| formula | case | functional | result |
|---|---|---|---|
| solid Co(C15H21Si) (C15H21Si has SMILES CC1=C(C)C(C[Si](C)(C)c2ccc[cH-]2)=C1C) | molecular crystal, space group P-1, Z = 4 in the primitive cell | rev-vdW-DF2 | mean Co-C bond length 2.017 Å; shortest intermolecular C-H contact 2.57 Å; shortest intermolecular Si-H contact 3.04 Å; shortest intermolecular H-H contact 2.12 Å; shortest intermolecular Co-C contact 4.27 Å |
| solid Co(C5Me5)(cod) | molecular crystal, space group P21/c, Z = 4 in the primitive cell | rev-vdW-DF2 | mean Co-C bond length 2.050 Å; shortest intermolecular C-H contact 2.62 Å; shortest intermolecular H-H contact 2.07 Å; shortest intermolecular C-C contact 3.40 Å |